rev-vdW-DF2//r2SCAN+rVV10 run on non-crystalline SiO₂ with 4.1 surface OH groups per square nanometer, reaction [C2H5O]* + MoF6 → F* + [C2H5O]MoF5 at a full inhibitor layer of ethanol (bound by EtOH + OH* → C2H5O* + H2O; 3.4 per nm²), less one molecule per cell,, 1.45 nm² of surface per supercell (remark: not checked against measurements; one patch of a glass that a learned potential made; the slab has a lower form) finished: transition-state energy relative to the separated reactants = 0.98 eV, reaction barrier from the adsorbed state = 1.25 eV, final-state energy with products adsorbed, relative to reactants at infinite separation = -0.88 eV, net reaction energy with reactants and products at infinite separation = -0.51 eV
rev-vdW-DF2//r2SCAN+rVV10 run on bare Ru(0001), reaction TiCl4 → TiCl3* + Cl* at a full inhibitor layer of bis(dimethylamino)dimethylsilane (bound by SiMe2(NMe2)2 → SiC6H17N2* + ½ H2; 1.9 per nm²), 1.57 nm² cell (remark: not checked against measurements; the inhibitors move aside, over an unknown barrier; the top may be a constrained point on the way into the layer) finished: transition-state energy relative to the separated reactants = -0.41 eV, ΔE_TS = E_TS(with inhibitor) − E_TS(without inhibitor), best site on each surface = 2.36 eV
ωB97M-V//r2SCAN+rVV10 run on NH₂/NH-terminated amorphous Si₃N₄ (4.3 NH₂/nm², 4.3 NH/nm²), reaction [CH3O3S]* + HfCl4 → Cl* + [CH3O3S]HfCl3 at a full inhibitor layer of methanesulfonic acid (bound by MeSO3H + NH2* → CH3SO3* + NH3; 3.4 per nm²), 1.16 nm² of surface per supercell (remark: not checked against measurements; from a constrained structure, not a true saddle; its edge-sharing tetrahedra may be unusually reactive; one patch of a glass that a learned potential made; the slab has a lower form) finished: transition-state energy relative to the separated reactants = 0.31 eV, reaction barrier from the adsorbed state = 1.91 eV